Simulation summary

compound; space group; system; functional; remark; surface energy σ [J/m^2]
ScMoC2(20-21); P63/mmc, no. 194; -; r2SCAN; perhaps lowered by a distortion; 2.20
WO3; P63/m; (11-20) surface; r2SCAN+U; -; 0.29
Nb6IrSi; P-4m2; (113) surface; r2SCAN; -; 2.53
Mg2CuAgSb2(110); I-4c2, no. 120; -; r2SCAN+rVV10; -; 0.71
Ni3W4S8Br6(0001); P312, no. 149; -; r2SCAN+rVV10; -; 0.13
Zr2WN2; P4/nmm; (001) surface; r2SCAN; -; 1.40
CaSO4(310); I41/amd, no. 141; -; r2SCAN; -; 0.49
Nd4O5Se(0001); P-3m1, no. 164; -; r2SCAN+rVV10; -; 1.18
Bi25FeO39(101); P1, no. 1; -; r2SCAN+U; -; 0.58
Cs2GeO3(11-20); P63, no. 173; -; PBEsol; -; 0.16
CdAsP(001); P41212, no. 92; -; r2SCAN; -; 0.36
Sr3Sn4S5(0001); R-3m, no. 166; -; r2SCAN+rVV10; -; 0.62
hexagonal WSi2; P6222; (10-11) surface; r2SCAN; may be polar; 2.02
Ag2CdSiTe3S(221); Cm, no. 8; -; r2SCAN+rVV10; -; 0.41
PbTe3(201); P4/mmm, no. 123; -; r2SCAN+rVV10; perhaps lowered by a distortion; 0.36
Mg2Ti3O8(001); P-1, no. 2; -; r2SCAN; -; 0.92